Simulation summary

compound & case & method & remark & average interatomic distance in the bonds that stretch [angstrom] \\
\hline
α-cristobalite SiO2(101) with 4.9 single silanols per nm² & band of the O-H stretch of OH bonded to Si (the lower in wavenumber of 2 such; one mode per cell) at the reacting site before the step O-SiH2I* + H2O → O-SiH2(OH)* + HI (earlier: SiH2I2 binds at O-H and loses I as HI), 1.6 nm² cell & PBEsol & - & 0.982 \\
clean 2×1-reconstructed Si(001) surface & band of the Si-H stretch of SiH bonded to three Si (one mode per cell) at the reacting site after the step SiH4(g) → SiH3* + H* (at neighbouring atoms of two dimers in one row (bare Si and bare Ge)), 2.4 nm² per periodic cell & rev-vdW-DF2 & the product may have lower forms & 1.508 \\